Simulation summary

[HSE] galena (lead(II) sulfide), (001) face, 18.0-Å-thick slab: calculated direct gap Eg,dir = 1.674 eV [experimental value: bulk PbS (rocksalt, Fm-3m): smallest direct gap 0.41 eV (300 K, direct)]